Q: What does DFT-r2SCAN give for trigonal NaSr8N4I5 [P-3m1]?
A: The E_form is -1.31 eV/atom.